{"formula": "Ba3Cu2O5", "sg": "Immm", "xc": "DFT-r2SCAN", "cell volume per atom [Å³/atom]": 16.2}
{"formula": "RuCo₄Ga₃ intermetallic", "sg": "P4/mmm, #123", "xc": "DFT-r2SCAN", "calculated electronic band gap [eV]": 0.00}